{"compound": "BiLuO₃", "space_group": "R3c, No. 161", "system": "conduction electrons", "method": "r2SCAN + spin-orbit coupling", "thermopower S with 1e+18 carriers/cm³ at 600 K [μV K⁻¹]": -656, "thermopower S with 1e+19 carriers/cm³ at 600 K [μV K⁻¹]": -459, "thermopower S with 1e+20 carriers/cm³ at 600 K [μV K⁻¹]": -266, "thermopower S with 1e+21 carriers/cm³ at 600 K [μV K⁻¹]": -100}